First-principles data

Q: What does r2SCAN meta-GGA give for In4PtSr (Cmcm)?
A: The modulus of rigidity is 30 GPa and the modulus of elasticity is 78 GPa.

Task: estimate the r2SCAN+U result for orthorhombic perovskite GaHoO3.
Answer: modulus of rigidity 96 GPa and modulus of elasticity 250 GPa

Task: estimate the r2SCAN meta-GGA result for MgSe2O5 (Pbcn).
Answer: modulus of rigidity 38 GPa and modulus of elasticity 96 GPa

Q: What does r2SCAN+U give for Mo5Cu4O17 (P-1)?
A: The modulus of rigidity is 33 GPa and the modulus of elasticity is 89 GPa.